Computed values

Compound & Case & Functional & Remark & ΔE$_{band}$ relative to E$_F$ at cation plane no. 7 (defective − defect-free) [eV] & ΔE$_{band}$ relative to E$_F$ at cation plane no. 8 (defective − defect-free) [eV] \\
\hline
a shorted capacitor of polar (Pca21) HfO2 (001) between RuAl(110) electrodes & 8 cation planes thick, CsCl-type RuAl strained to fit the film, abrupt single-domain model, polarization counted from cubic fluorite, polarized from bottom to top, with one O moved from the film's outermost layer into the electrode at the bottom interface, one per 79 Å², neutral cell, planes counted from the interface that the polarization points away from & r2SCAN+rVV10 & not checked against measurements & 0.01 & 0.00 \\
hexagonal wurtzite Al$_{0.67}$Sc$_{0.33}$N(0001) slab between the Ti-terminated (111) surfaces of two TiN electrodes shorted together & 8 cation planes thick, ordered alloy with zigzag chains of the rarer cation, rock-salt TiN strained to fit the film, abrupt single-domain model, polarized from bottom to top, with one N vacancy in the layer of cation plane 2 from the bottom, one per 55 Å², neutral cell, planes counted from the interface that the polarization points away from & r2SCAN+rVV10 & not checked against measurements; the electrode is strained by up to 5.6% & -0.09 & -0.05 \\
hexagonal wurtzite AlN(0001) slab between the Ni-terminated (001) surfaces of two NiSi$_2$ electrodes shorted together & 8 cation planes thick, fluorite-type NiSi2 strained to fit the film, abrupt single-domain model, polarized from bottom to top, with one N vacancy in the outermost layer at the bottom interface, one per 75 Å², neutral cell, planes counted from the interface that the polarization points away from & r2SCAN+rVV10 & not checked against measurements; an electrode reconstructed & -0.02 & 0.00 \\